Computed values

r2SCAN meta-GGA run on Zn6SnO8(110) slab (Fm-3m) finished: surface energy σ = 0.72 J m⁻²
r2SCAN meta-GGA run on Cu2B3N3I2 (P321) finished: magnetic moment = 0.00 μB/atom
r2SCAN+rVV10 run on HfZr2N3 (I4/mmm) finished: bulk elastic modulus = 272 GPa
r2SCAN meta-GGA run on hexagonal niobium disilicide, O_i defect (remark: in a cell of 18 atoms) finished: O binding energy (one added atom) = 0.41 eV, relaxation volume Ω_rel of an interstitial oxygen atom = 9.6 Å3
r2SCAN meta-GGA run on LaCu2AlSe4 (P3121) finished: bulk elastic modulus = 62 GPa
r2SCAN meta-GGA run on Ba3SrCaO(O2)4 (P4/nmm) finished: ρ_calc = 5.13 g cm⁻³, formation energy with respect to competing phases = 55 meV/atom, cohesive energy per atom = 4.74 eV per atom
r2SCAN+rVV10 run on L12 Ni3Ge (Pm-3m) finished: magnetic moment = 0.00 μB/atom
r2SCAN+rVV10 run on ordered Ba0.25Sr0.75Mg2N2 (P2/m) finished: mean atomic volume = 14.6 Å³/atom
r2SCAN meta-GGA run on Yb3LuNiCu3Sn4 (Pmc21) finished: bulk elastic modulus = 78 GPa
G0W0 from r2SCAN run on K4Na14Ba9O18 (C2/m) finished: theoretical electronic energy gap E_g in the G0W0 approximation = 4.69 eV
a hydrogen-like model (on r2SCAN+rVV10's band mass) run on ZnAl6As4Se4 (F-43m), Be_Al defect (remark: a hydrogen-like estimate) finished: acceptor transition level of the dopant relative to the valence-band maximum = 0.10 eV, deepest defect energy level (above the VBM or below the CBM, whichever is closer) = 0.10 eV
r2SCAN+rVV10 run on LaGe30MoTe32 (R3m) finished: magnetic moment = 0.07 μB/atom
r2SCAN meta-GGA run on Sr4Zn4Ge19(100) slab (I-43m) finished: surface energy σ = 0.77 J m⁻²
r2SCAN meta-GGA run on YAl(BO3)2 (Ibam) finished: bulk elastic modulus = 131 GPa
HSE06 hybrid DFT run on MgZnSiO4 (R-3) finished: theoretical energy band gap = 5.44 eV
r2SCAN+rVV10, harmonic run on MgSc2HfTe6 (P-31m) finished: r2SCAN frequency of the lowest optical mode at Γ (negative values denote imaginary frequencies) = 33 cm^-1, highest Γ-point phonon frequency without LO-TO splitting (r2SCAN) = 272 cm^-1, r2SCAN frequency of the softest cell-doubling mode (imaginary shown as negative) = 15 cm^-1, frequency of the most unstable phonon mode from r2SCAN (negative, or 0 if all modes are stable) = 0 cm^-1, maximum phonon frequency (r2SCAN) = 277 cm^-1, ⟨ω_ph⟩ (r2SCAN) = 130 cm^-1
r2SCANh run on NiFeCrSnO6 (R3) finished: theoretical minimum direct energy gap = 2.93 eV, ρ_calc = 6.10 g cm⁻³, formation energy with respect to competing phases = 73 meV/atom
r2SCAN meta-GGA run on Ti3Au2N2 (R-3m) finished: bulk elastic modulus = 192 GPa
r2SCAN+rVV10 run on PbBiCuO2Te (P4/nmm) finished: bulk elastic modulus = 51 GPa
r2SCAN meta-GGA run on BaPdSe (P213) finished: enthalpy of formation = -1.30 eV per atom
the study of a defect in HSE06 (with r2SCAN+rVV10's lattice and size correction) run on CaBi2O(BO3)2 (Pnma), Si_B defect finished: HSE06 defect acceptor level above the VBM = 3.42 eV, deepest defect transition level measured from the nearer of the VBM and CBM (HSE06) = 1.03 eV, impurity donor depth below the bottom of the conduction band with the HSE06 hybrid functional = 1.03 eV
r2SCAN meta-GGA run on HfTa2Co2CuInSn2 (P3m1) finished: ρ_calc = 11.04 g cm⁻³, cohesive energy per atom = 5.17 eV per atom
r2SCAN meta-GGA run on BaY2F8 (C2/m) finished: enthalpy of formation = -4.43 eV per atom
r2SCAN meta-GGA run on ordered KTa0.75Nb0.25O3 (Amm2) finished: ρ_calc = 6.39 g cm⁻³, cohesive energy per atom = 6.28 eV per atom